Formula, Space group, System, Method, Mobility of holes at 300 K by AMSET along the second-best axis [cm²/(V s)], Share of polar phonons in the pure crystal's scattering of holes at 300 K [%], Rate at which polar phonons scatter holes in the pure crystal at 300 K [per ps], Holes' deformation potential [eV], "Electronic permittivity, as AMSET was given it"
AuCl, Cmme, "temperature: 300, carriers: holes, doping: 19", r²SCAN, 33, 80, 42.6, 2.2, 5.1